DFT results

restructured amorphous Al2O3 bearing OH groups, of which 3.6 per nm² have been replaced with chlorine, 1.11 nm² cell
functional: r2SCAN+rVV10
remark: a rebuilt layer, which a real surface needn't reach; one patch of a glass that a learned potential made
mean d(Al–O) of intact back bonds, pre-modification, surface Al receiving 1 added Cl: 1.821 Å
mean interatomic distance along intact Al–O back bonds in the modified surface, for surface Al binding 1 added Cl: 1.849 Å